We ran r2SCAN meta-GGA on TiWO5 [P4/n] and found that its rigidity modulus is 39 GPa and its Young's modulus is 84 GPa.
When Li<sub>6</sub>Ca<sub>2</sub>Rh<sub>6</sub>As<sub>7</sub> [P-6] is calculated with r²SCAN+rVV10, the rigidity modulus is 45 GPa and the Young's modulus is 117 GPa.
When Sc<sub>2</sub>Ta<sub>2</sub>W<sub>3</sub>Re<sub>2</sub> [I4/mmm] is calculated with r²SCAN+rVV10, the rigidity modulus is 98 GPa and the Young's modulus is 248 GPa.
We ran r2SCAN meta-GGA on YAlBr<sub>6</sub> [P-1] and found that its rigidity modulus is 2 GPa and its Young's modulus is 5 GPa.
We ran r2SCAN meta-GGA on ZrGa2 [I41/amd] and found that its rigidity modulus is 70 GPa and its Young's modulus is 172 GPa.
We ran r2SCAN meta-GGA on OsSi<sub>2</sub>P<sub>4</sub> [Pc] and found that its rigidity modulus is 111 GPa and its Young's modulus is 268 GPa.
We ran r2SCAN meta-GGA on SrO [P6<sub>3</sub>/mmc] and found that its rigidity modulus is 49 GPa and its Young's modulus is 124 GPa. In experiments on SrO (Fm-3m), the shear modulus is 58.7 GPa (300 K, Hill average of single-crystal elastic constants) and the Young's modulus is 146.9 GPa (240 K, Hill average of single-crystal elastic constants).
We ran r²SCAN+U on GdCu<sub>3</sub>Al<sub>4</sub>O<sub>12</sub> [Im-3] and found that its rigidity modulus is 151 GPa and its Young's modulus is 371 GPa.